Simulation summary

| crystal | symmetry | system | functional | average DOS within approximately ±0.4 eV of the Fermi level [states/eV per atom] |
|---|---|---|---|---|
| Ni3AuO | No. 221 | Au-site Ga, on 1 of 7 sublattice sites | SG4 | 1.160 |